With GGA-PBEsol, we obtain for the (100) surface of AgGaS2 (Pmn21) (7.8 Å film) a surface energy σ of 0.3 J/m2.
Calculations on the (11-20) surface of η-Ti3N2 (R-3m) (8.9 Å film) with rMS-RPBEl (remark: doubtful: it includes the strain energy of another functional's geometry) yield a surface energy σ of 2.7 J/m2.
Calculations on the (100) surface of LaPtGe3 (#10) (t_film = 12.7 Å) with HISS (remark: doubtful: it includes the strain energy of another functional's geometry) yield a surface energy σ of 1.1 J/m2.
Calculations on the (10-10) surface of Zr3Ir2RhGa3 (#189) (t_film = 6.2 Å) with r²SCAN yield a surface energy σ of 2.2 J/m2.
Calculations on the (110) surface of W2Pt3Pd (#25) (t_film = 9.0 Å) with vdW-DF2 (remark: doubtful: it includes the strain energy of another functional's geometry) yield a surface energy σ of 1.4 J/m2.
Calculations on the (001) surface of Rh2WO6 (#136) (t_film = 18.0 Å) with BLYP (remark: doubtful: it includes the strain energy of another functional's geometry) yield a surface energy σ of 1.2 J/m2.
Calculations on the (110) surface of V3Ru (#225) (t_film = 4.2 Å) with r2SCAN+SOC yield a surface energy σ of 2.9 J/m2.
With r²SCAN, we obtain for the (100) surface of Ag4Cu3 (#12) (t_film = 9.4 Å) a surface energy σ of 1.2 J/m2.
With GGA-PBEsol, we obtain for the (101) surface of Zr4AlAs (#124) (t_film = 8.4 Å) a surface energy σ of 1.9 J/m2.
With r²SCAN, we obtain for the (100) surface of TiCoGeSi (#31) (t_film = 3.8 Å) a surface energy σ of 1.5 J/m2.
With r²SCAN, we obtain for the (100) surface of ordered InGaS2.5Se0.5 (#5) (t_film = 9.3 Å) (remark: doubtful: the cells may differ in a second way, such as a distortion that only some of them made, so their differences needn't come from the stated change) a surface energy σ of 0.1 J/m2.
With HISS, we obtain for the (010) surface of Ge6SiC (#8) (t_film = 9.4 Å) (remark: doubtful: it includes the strain energy of another functional's geometry) a surface energy σ of 0.9 J/m2.